With v2-sregTM, we obtain for Sc$_{2}$MnCuSn$_{4}$ (#38) a magnetization M of 0.29 μB per atom.

Calculations on Cr$_{4}$PdAlS$_{8}$ (#216) (spins up-up-down-down) with LDA yield a magnetization M of 0.00 μB per atom.

Calculations on Na$_{2}$VS$_{2}$F (#12) (at 4 GPa) with HSE06 yield a magnetization M of 0.00 μB per atom.

Calculations on Fe$_{2}$Ir$_{4}$Au$_{3}$ (#12) with MGGAC yield a magnetization M of 1.00 μB per atom.